HSE06 on a learned potential's paths run on Ba5Ta4O15 [P-3m1], Ba migration by the vacancy mechanism, charge: 2, path: the easiest finished: migration barrier = 0.99 eV